Simulation summary

an isolated Ti adatom on Ag(110) was studied in r2SCAN+rVV10 (remark: this method missed its lab check on metal adatoms; one such structure, met by chance), where its E_ads relative to the isolated atom, incorporated or surface-restructured configuration equals -3.555 eV.